{"formula": "amorphous GeSiSe (atomic ratio Ge:Si:Se = 50:14:36)", "xc": "r²SCAN with HSE06's shift", "remark": "a learned potential made the glass", "refractive index at 1550 nm": 3.869}
{"formula": "amorphous AsSe (atomic ratio As:Se = 31:69)", "xc": "r²SCAN with HSE06's shift", "remark": "a learned potential made the glass", "refractive index at 1550 nm": 2.814}
{"formula": "amorphous SbTeS (atomic ratio Sb:Te:S = 56:19:25)", "xc": "r²SCAN with HSE06's shift", "remark": "a learned potential made the glass", "refractive index at 1550 nm": 4.840}
{"formula": "amorphous GeSiSe (atomic ratio Ge:Si:Se = 39:23:38)", "xc": "r²SCAN with HSE06's shift", "remark": "a learned potential made the glass", "refractive index at 1550 nm": 3.535}
{"formula": "glassy As45S5Se15Te35", "xc": "r²SCAN with HSE06's shift", "remark": "a learned potential made the glass", "refractive index at 1550 nm": 3.774}
{"formula": "amorphous GeSbS (atomic ratio Ge:Sb:S = 8:55:37)", "xc": "r²SCAN with HSE06's shift", "remark": "a learned potential made the glass", "refractive index at 1550 nm": 4.119}
{"formula": "amorphous InGeTeS (atomic ratio In:Ge:Te:S = 18:9:66:7)", "xc": "r²SCAN with HSE06's shift", "remark": "a learned potential made the glass", "refractive index at 1550 nm": 4.169}
{"formula": "amorphous InAgGeTe (atomic ratio In:Ag:Ge:Te = 12:5:17:66)", "xc": "r²SCAN with HSE06's shift", "remark": "a learned potential made the glass", "refractive index at 1550 nm": 4.572}
{"formula": "amorphous SiAsSeS (atomic ratio Si:As:Se:S = 6:14:59:21)", "xc": "r²SCAN with HSE06's shift", "remark": "a learned potential made the glass", "refractive index at 1550 nm": 2.438}
{"formula": "amorphous GeSbSe (atomic ratio Ge:Sb:Se = 6:6:88)", "xc": "r²SCAN with HSE06's shift", "remark": "a learned potential made the glass", "refractive index at 1550 nm": 2.772}
{"formula": "amorphous In18Ge16Se55Te11", "xc": "r²SCAN with HSE06's shift", "remark": "a learned potential made the glass", "refractive index at 1550 nm": 2.866}
{"formula": "amorphous SbSeS (atomic ratio Sb:Se:S = 51:13:36)", "xc": "r²SCAN with HSE06's shift", "remark": "a learned potential made the glass", "refractive index at 1550 nm": 3.507}
{"formula": "amorphous As40Te60", "xc": "r²SCAN with HSE06's shift", "remark": "a learned potential made the glass", "refractive index at 1550 nm": 4.500}
{"formula": "amorphous Ga29Te63Se8", "xc": "r²SCAN with HSE06's shift", "remark": "a learned potential made the glass", "refractive index at 1550 nm": 3.842}
{"formula": "amorphous AgSbTeSe (atomic ratio Ag:Sb:Te:Se = 6:38:20:36)", "xc": "r²SCAN with HSE06's shift", "remark": "a learned potential made the glass", "refractive index at 1550 nm": 4.007}
{"formula": "amorphous GaSbSe (atomic ratio Ga:Sb:Se = 30:11:59)", "xc": "r²SCAN with HSE06's shift", "remark": "a learned potential made the glass", "refractive index at 1550 nm": 2.782}